DFT results

ordered Hf₀.₅Zr₀.₅As₀.₅P₀.₅ (space group P6̄m2, hexagonal)
functional: DFT-r2SCAN
density of states N(E) averaged over approximately EF ± 0.2 eV: 0.256 states/eV per atom

(010) Pt₅In surface (space group C2/m, monoclinic), 8.5 Å film
functional: DFT-r2SCAN
density of states N(E) averaged over approximately EF ± 0.2 eV: 1.146 states/eV per atom

(110) LaY₅Al₄ surface (space group P4/mmm, tetragonal), 10.0 Å film
functional: r2SCAN+SOC
remark: doubtful
density of states N(E) averaged over approximately EF ± 0.2 eV: 0.737 states/eV per atom

(110) LaYAuZn surface (space group P4mm, tetragonal), 5.1 Å film
functional: DFT-r2SCAN
remark: doubtful
density of states N(E) averaged over approximately EF ± 0.2 eV: 1.014 states/eV per atom